Computed values

Crystal & Symmetry & Case & Method & Remark & Result \\
\hline
N-N bond scission in adsorbed N$_2$ to give 2 N* on Ru(10$\bar{1}$5) & - & - & RPBE//rev-vdW-DF2 & not checked against measurements & reaction energy for separately adsorbed reactants and products -1.33 eV \\
glassy SiO$_2$ & - & one Cl2 molecule, min.-energy site, 1 cell, d(center–nearest atom) = 3.02 Å in pristine glass, min. contact d(Cl···O) = 2.52 Å & r2SCAN on r2SCAN+rVV10 geometries & not checked against measurements; a learned potential made the glass & ΔE$_{sol}$ (free gas → dissolved state, negative if exothermic) 0.10 eV \\
SrPt2As2 & P4/nmm & r2SCAN structure & DFT-PBEsol & - & (ρ₀λ)_a, constant mean free path 12.3 ×10⁻¹⁶ Ω m²; c-axis ρ₀λ figure of merit in the constant-mean-free-path approximation 42.1 ×10⁻¹⁶ Ω m²; ρ×λ figure of merit (constant mean free path, from the isotropic average of the conductivity tensor) 16.1 ×10⁻¹⁶ Ω m² \\
pristine InP(110) & - & Hf atom (bonded to 4 Cl, and to P of the surface) of intact adsorbed HfCl4, surface coverage 0.68 nm⁻² & PBEsol ΔSCF on r2SCAN+rVV10 geometries & not checked against measurements; less sure, as electrons probably drifted into a level that the hole pulls down; less sure for a transition metal in a compound & Hf 4f7/2 CLS relative to Hf coordinated to 4 Cl in an isolated HfCl$_4$ molecule -2.48 eV \\
a single Sb adatom at a close-packed step of Mo(110) & - & - & RPBE & not checked against measurements & adatom adsorption energy at the lower step edge, referenced to the isolated atom (negative if bound) -4.533 eV \\
(0001)-oriented α-Al$_2$O$_3$ with a hydroxylated surface containing 15.3 bridged OH groups/nm² & - & etch step *Al + *OH + HBr(g) → *Al-Br + H2O(g) (HBr turning OH into H2O), cell area 1.37 nm² & r2SCAN+rVV10 & - & Al-Br distance in the product between the atoms that were meant to bond 4.15 Å \\
L12 ScGa$_3$ & No. 221 & single-crystalline, (111) top surface, in-plane current with I ⟂ [10$\bar{1}$], specularity parameter p = 0 at all surfaces & r2SCAN + a Boltzmann size-effect model & not checked against measurements; its bulk resistivity comes from a calculation that missed its lab check & 295 K resistivity of a 5 nm-thick film 20.1 μΩ cm; 295 K resistivity of a 10 nm-thick film 16.4 μΩ cm; 295 K resistivity of a 20 nm-thick film 14.4 μΩ cm \\
O interstitial in amorphous In-Ga-Zn-O (In:Ga:Zn = 2:1:3) & - & at a site where it rests at charge 0 as a peroxide ion, with O bonded to Zn at 1.99 Å, Zn at 2.01 Å, Zn at 2.41 Å, and O bonded to Zn at 2.05 Å, Zn at 2.18 Å, In at 2.27 Å & DFT-HSE06 & a learned potential made the glass; not checked against measurements, and a related check on crystals missed; a single hole may be bound too weakly; one site in one model; includes a lasting rearrangement of the glass & defect correlation energy U_eff -0.54 eV \\
rhombohedral Rh$_3$Se$_8$ & No. 148 & structure optimized with r2SCAN & r2SCAN + SOC + Boltzmann transport with a constant mean free path & the same calculation in r2SCAN missed its lab check; so anisotropic that a polycrystal's value can lie far from the mean & n$_H$(295 K) from the magnitude of the mean Hall coefficient 0.391 ×10²² cm⁻³; Hall mobility per nm of mean free path at 295 K 4.37 cm²/Vs \\
amorphous InZnO_x (In/Zn = 2/1) & - & O atom (bonded to 1 In and 3 Zn; 3.87 Å from the defect) at interstitial H (charge -1; as a hydroxyl; nearest metals Zn at 2.5 Å, Zn at 2.6 Å, In at 2.6 Å, In at 2.6 Å and In at 2.8 Å) & HSE06 on r2SCAN geometries & such values missed their lab check; a learned potential made the glass; it may ionize in a larger cell; metals trap two of the electrons, and in HSE06 such forms are almost never as stable as charge +1; includes a lasting rearrangement of the glass & C_Q (e²qQ/h) of ¹⁷O -3.24 MHz \\
one Al atom on free-standing monolayer 1H-MoS2 with one S vacancy in the upper face, at 4% biaxial tension & - & - & r2SCAN+rVV10 & not checked against measurements & crossing barrier from the upper face to the lower face, with the landed adatom as initial state 2.45 eV; E$_b$(bottom→top) through the sheet, referenced to the landing site 1.63 eV \\
the aqueous cleavage of the In-O bond of In(OH)2(H2O)-OIn(OH)2(H2O) (a cluster model of In2O3) by H3PO4 & - & 3 further explicit waters, etchant at 1 mol/L, a path on which the metal first binds the new group & r2SCAN-D4/SMD//B3LYP-D4 & this method missed its lab check; the metal has fewer neighbors than in many solids, so may react far more easily than its film; the metal may hold too few waters; ωB97M-V's barriers on metals are below measured ones; forms with a further bridge, which can be much lower, were left out & effective activation Gibbs energy at 25 °C (maximum rise above the lowest preceding minimum, reactants included) 31.7 kJ mol⁻¹; log10 of the per-bond transition state theory rate in s⁻¹ at 25 °C in 1 M etchant 7.2 \\
amorphous InGaZnO4 (cooled at 3 K/ps) & - & In atom (bonded to 5 O and 1 H; to 6 O without the defect; 1.92 Å from the defect) at an O vacancy holding one H (charge +1; as H on metal; the missing O was bonded to 3 In and 1 Zn; nearest metals Zn at 2.0 Å, In at 2.0 Å, In at 2.7 Å, In at 3.1 Å and Ga at 3.3 Å) & DFT-r2SCAN & not checked against measurements; a learned potential made the glass; without the cell's charged background, about 0.2 eV higher per unit of positive charge; with the core hole its sign may differ & ΔE$_B$(In 1s, initial state) with respect to the pristine-film In average 0.39 eV; change in the atom's initial-state In 1s binding energy on introducing the defect 0.35 eV \\
C-substituted Pca2₁ ZrO$_2$, 6.25% of cation sites & - & fully relaxed Zr$_{30}$C$_2$O$_{64}$ supercell, one special quasi-random structure & DFT-r2SCAN & not checked against measurements & Hill average of the bulk modulus, K$_H$ 189 GPa; arithmetic mean of the Voigt and Reuss shear moduli 91 GPa \\
reaction Ru(EtCp)2(g) + SiHCl3(g) → RuSi(s) + 2 cyclo[C(CHCH3)CHCHCHCH](g) + 3 HCl(g) & - & - & ωB97M(2) with measured sublimation enthalpies and rev-vdW-DF2's formation energy of the solid & the same calculation in ωB97M-V missed its lab check & enthalpy of reaction at 298 K 4.25 eV \\
amorphous Si3N4 with 4.3 NH2 and 4.3 NH per nm² & - & reaction N-H* + Ru(tmm)(CO)3 → N-Ru(CO)3(tmm·H)* (Ru(tmm)(CO)3 = tricarbonyl(trimethylenemethane)ruthenium) at a full inhibitor layer of CF3COOH (bound by CF3COOH + NH2* → C2O2F3* + NH3; 3.4 per nm²), 1.16 nm² cell, gas at 10 Pa & transition-state theory on rev-vdW-DF2//r2SCAN+rVV10 & not checked against measurements; from a constrained structure, not a true saddle; its edge-sharing tetrahedra may be unusually reactive; one patch of a glass that a learned potential made; the slab has a lower form; the true top may be higher; with estimated vibrations & log10 of the first-order rate constant for reaction of the adsorbed species, in s⁻¹, at 250 °C -8.0 \\
interstitial Ge atom in amorphous hydrogenated silicon nitride, a-SiN:H, containing 20 at.% H & - & charge state q = +1, electron chemical potential at midgap, average over the cells' most stable sites & r2SCAN+rVV10 on r2SCAN geometries & not checked against measurements; the glass is a bond-switching model; the guest binds to a flaw of the glass in some cells & formation energy with μ_Ge = E(bulk Ge) 2.47 eV; dissolution energy with respect to a free Ge atom -1.58 eV \\
gaseous Ni(OMe) & - & name: methoxonickel & PBE0-D3(BJ)//ωB97X-D3(BJ) & not checked against measurements & ionisation energy (vertical) 7.88 eV; AIE 7.76 eV; vertical electron affinity 1.07 eV \\
reaction ScHCl$_2$* + H* → ScCl$_2$* + H$_2$* on the Al/Sc-terminated Al$_3$Sc(111) surface & - & - & optB88-vdW//rev-vdW-DF2 & the same calculation in rev-vdW-DF2 missed its lab check; the saddle is only one stage's, and another may be higher; DFT didn't follow the whole path & ΔE‡ from the separately adsorbed reactants 0.91 eV \\
β-Ga2O3 (C2/m) with W on 2.5% of the Ga sites (9.5×10²⁰ cm⁻³) & - & periodic array of neutral dopants, site beside 6 O, at the undoped r2SCAN lattice, no spin-orbit coupling & TASK on r2SCAN geometries & not checked against measurements & total moment μ$_{tot}$ per dopant 3 μ_B; atom-resolved magnetic moment M(W) 2.41 μ_B; magnetic moment on the ligands of W 0.00 μ_B \\
aqueous-phase complex formation equilibrium [Fe(H$_2$O)$_6$]³⁺ + C$_3$H$_6$NO$_2$⁻ ⇄ [Fe(C$_3$H$_7$NO$_2$)(OH)(H$_2$O)$_4$]²⁺ + H$_2$O & - & ligand, in any protonation state: β-alaninate & LC-ωPBE-D3(BJ)/SMD//B3LYP-D4 with no outer waters & the same calculation in ωB97M-V/SMD missed its lab check; the method's mean absolute error on like measurements is 8.8 log units & log10 of the complex formation constant at 25 °C 26.5 \\
MoF$_6$ adsorbed on the clean W(110) surface & - & coverage 0.88 per nm², reacted: split into MoF4 (on W) and 2 × F (on W), 2 Mo-F bonds opened & r2SCAN+rVV10 & this method missed its lab check; other products may be lower & energy change on reactive adsorption of the gas-phase molecule (negative if exothermic) -5.91 eV \\
isolated neutral Ti–Pt diatomic system & - & most stable electronic state found, plus sign indicates excess positive charge on the Pt side & scalar-relativistic r2SCAN & - & electric dipole moment at an internuclear distance of 0.7 Å -3.09 D; electric dipole moment at an internuclear distance of 0.8 Å -2.73 D; electric dipole moment at an internuclear distance of 0.9 Å -3.01 D; electric dipole moment at an internuclear distance of 1 Å -3.48 D; electric dipole moment at an internuclear distance of 1.1 Å -3.85 D; electric dipole moment at an internuclear distance of 1.2 Å -4.00 D \\
gas-phase reaction Ti(NMe2)2(OiPr)2 → Ti(NMe2)(OiPr)2 + NMe2 & - & - & CCSD(T)//PBE0-D3(BJ) & not checked against measurements & reaction enthalpy for bond cleavage at 298 K 320.6 kJ mol⁻¹ \\